Calculated properties

Compound; Case; Method; Remark; Adsorption energy of the reacted state relative to the gas-phase molecule (negative if exothermic) [eV]
MeOH adsorbed on bare amorphous HfO2; coverage 0.84 per nm², reacted: split into CH3O (on Hf) and H (on O), 1 O-H bond opened; RPBE-D3//r²SCAN+rVV10; "not checked against measurements; one small patch, and a learned potential made the glass; other products may be lower"; -1.88
SiH2Cl2 on AlN(0001) with 0.75 F per top Al atom; coverage 1.00 per nm², reacted: split into SiH2Cl (on Al and F) and Cl (on Al), 1 Si-Cl bond opened; rev-vdW-DF2//r²SCAN+rVV10; "not checked against measurements; the slab has an unscreened polarization field; other products may be lower"; -1.64
AlMe2Cl adsorbed on fluorinated rutile SnO2(110), with 4.7 terminal F and 4.7 bridging F per nm²; coverage 0.78 per nm², reacted: its Al on 2 F, rearranged, and in the adsorbate 1 Al-C bond opened and 1 C-C bond formed; RPBE-D3//r²SCAN+rVV10; "not checked against measurements; electrons probably enter the slab's conduction band, so it's sensitive to the cell and method; depends on the slab's thickness; counts from the monomer, though the vapour can be largely dimers"; -3.54
HBr adsorbed on amorphous Si3N4 with 4.3 F and 4.3 NH per nm²; coverage 0.86 per nm², reacted: split into Br (unbound) and H (on N), 1 Br-H bond opened; RPBE-D3//r²SCAN+rVV10; "not checked against measurements; one small patch, and a learned potential made the glass; the surface is metastable, as it has a lower form; other products may be lower"; -0.51
pyridine adsorbed on GaN(0001), with H on three in four of the top Ga atoms; coverage 0.95 per nm², reacted: C5H7N (with H2 from the surface, on Ga); HSE06-D3//r²SCAN+rVV10; "not checked against measurements; the slab has an unscreened polarization field; other products may be lower"; -2.02
Zr(NEtMe)4 adsorbed on hydroxylated β-Ga2O3(010), with 5.8 terminal OH and 5.8 bridging OH per nm²; coverage 0.49 per nm², reacted: ZrC12H34N4 (with H2 from the surface, on O); RPBE-D3//r²SCAN+rVV10; "not checked against measurements; other products may be lower"; -2.59
atomic N adsorbed on α-cristobalite SiO2(101) with 4.9 Cl per nm²; coverage 0.61 per nm², reacted: NCl (with Cl from the surface, on Si); ωB97M-V//r²SCAN+rVV10; "not checked against measurements; other products may be lower"; -1.34
acetic acid adsorbed on bare Si(111), with adatoms and rest atoms (2×2); coverage 0.65 per nm², reacted: 1 of its O on 1 Si, 1 of its C on 1 Si, inserted into a surface bond, and in the surface 1 Si-Si bond opened; r²SCAN+rVV10; "this method missed its lab check; other products may be lower"; -1.46
DMAS adsorption on bare TiC(100); coverage 0.82 per nm², reacted: split into SiC2H8N (on C and Ti) and H (on C), 1 Si-H bond opened; r²SCAN+rVV10; "this method missed its lab check; other products may be lower"; -2.74
NH2 adsorbed on GaAs(110) with one OH on each top Ga and one H on each top As; coverage 0.74 per nm², reacted: NH3 (with H from the surface, unbound); rev-vdW-DF2//r²SCAN+rVV10; "not checked against measurements; the surface is metastable, as it has a lower form; other products may be lower"; -2.44
GeH4 on the clean wurtzite ZnO(10-10) surface; coverage 0.75 per nm², reacted: split into GeH3 (on O) and H (on Zn), 1 Ge-H bond opened; rev-vdW-DF2//r²SCAN+rVV10; "not checked against measurements; other products may be lower"; -0.85
Si2H6 on clean hexagonal La2O3(0001); coverage 0.83 per nm², reacted: split into SiH3 (on O) and SiH3 (on La), 1 Si-Si bond opened; RPBE-D3//r²SCAN+rVV10; "not checked against measurements; other products may be lower"; -0.55
XeF2 on the hydroxylated (111) surface of cubic bixbyite In2O3, 3.4 bridging OH nm⁻²; coverage 0.56 per nm², reacted: split into Xe (unbound) and 2 × F (on In), 2 Xe-F bonds opened; HSE06-D3//r²SCAN+rVV10; "not checked against measurements; other products may be lower"; -1.49
adsorption system of HBr on hydroxylated ZrO2(001) (monoclinic phase), 7.5 bridging OH nm^-2; coverage 0.93 per nm², reacted: split into Br (on Zr) and H (on O), 1 Br-H bond opened; ωB97M-V//r²SCAN+rVV10; "not checked against measurements; other products may be lower"; -1.66
Me3Ga adsorbed on adsorbate-free Nb(110); coverage 0.81 per nm², reacted: split into GaCH3 (on Nb) and 2 × CH3 (on Nb), 2 Ga-C bonds opened; rev-vdW-DF2; "the same calculation in r2SCAN+rVV10 missed its lab check; other products may be lower"; -3.20
MoF6 on unpassivated, bare Al(111); coverage 0.91 per nm², reacted: split into MoF4 (on Al) and 2 × F (on Al), 2 Mo-F bonds opened; vdW-DF2; "the same calculation in r2SCAN+rVV10 missed its lab check; the product may have another structure in this method; other products may be lower"; -4.98
WCl5 adsorbed on bare rutile TiO2(110); coverage 0.87 per nm², reacted: split into WCl3 (on O and Ti) and 2 × Cl (on Ti), 2 W-Cl bonds opened; rev-vdW-DF2//r²SCAN+rVV10; "not checked against measurements; depends on the slab's thickness; other products may be lower"; -2.85
HBr/α-Al2O3(1-102) adsorption system, bare surface; coverage 0.82 per nm², reacted: split into Br (on Al) and H (on O), 1 Br-H bond opened; rev-vdW-DF2//r²SCAN+rVV10; "not checked against measurements; other products may be lower"; -1.86
F2 on unpassivated, bare Cu(100); coverage 0.99 per nm², reacted: split into 2 × F (on Cu), 1 F-F bond opened; vdW-DF2; the same calculation in r2SCAN+rVV10 missed its lab check; -6.22
CoCp2 adsorbed on bare Ta(110); coverage 0.81 per nm², reacted: split into CoC10H9 (on Ta) and H (on Ta), 3 Co-C and 2 C-H bonds opened and 1 Co-H bond formed; rev-vdW-DF2; "the same calculation in r2SCAN+rVV10 missed its lab check; other products may be lower"; -5.05
CF2 adsorbed on fluorinated rutile GeO2(110), with 5.6 terminal F and 5.6 bridging F per nm²; coverage 0.93 per nm², reacted: CF3 (with F from the surface, on Ge); ωB97M-V//r²SCAN+rVV10; "not checked against measurements; depends on the slab's thickness; other products may be lower"; -1.12
hexafluorobutadiene adsorbed on Ge(100)-(2×1), with one OH and one H on each dimer, and every OH on the same side of the row; coverage 0.78 per nm², reacted: C4HOF6 (with OH from the surface, on Ge); ωB97M-V//r²SCAN+rVV10; "not checked against measurements; other products may be lower"; -1.72